Calculated properties

sapphire (Al2O3), Si-on-Al substitution (Si_Al), charge 0, spin 1/2, about C3 symmetry, nucleus: O with 3 Al at 1.80 to 1.92 Å, 2.32 Å from the atom with the most spin, mean of 3 alike | r2SCAN on HSE06 geometries (remark: this charge is never the stable one; in a test radical the isotropic part was over 25% off the all-electron value) | isotropic ¹⁷O HFCC: -108 MHz | uniaxial hyperfine constant b of the oxygen-17 nucleus (A∥ = a + 2b): -12.2 MHz